[PBEsol on r2SCAN+rVV10 geometries] a free-standing (001) film of 6 cation layers cut from monoclinic (P21/c) HfO2, 2×1 cell, bare, doped with 1 La for Hf and 1 interstitial H per 53 Å² cell, dopants in the middle layers (remark: not checked against measurements): solution energy relative to hexagonal La2O3, H2O and monoclinic HfO2 = 0.932 eV per La, doping-induced change in vacuum-level offset (absolute value) = 0.21 eV
[one-shot HSE06 on r2SCAN+rVV10 orbitals and geometries] a free-standing (-111) film of 6 cation layers cut from monoclinic (P21/c) Hf0.5Zr0.5O2, Hf and Zr in alternate planes, bare, doped with 1 La for Hf and 1 interstitial H per 44 Å² cell, dopants in the middle layers (remark: not checked against measurements): solution energy relative to hexagonal La2O3, H2O and monoclinic HfO2 = 0.986 eV per La
[r2SCAN+rVV10] vacuum-separated ZrO2 (101) slab containing 6 cation planes and constructed from the tetragonal structure (space group P42/nmc), indexed on a 3.6 × 3.6 × 5.2 Å cell, bare, doped with 1 La for Zr and 1 interstitial H per 45 Å² cell, dopants in the second cation layer (remark: not checked against measurements): solution energy relative to hexagonal La2O3, H2O and monoclinic ZrO2 = -0.056 eV per La, change in vacuum-level discontinuity on dopant incorporation (surface near the dopants minus remote surface) = 0.01 eV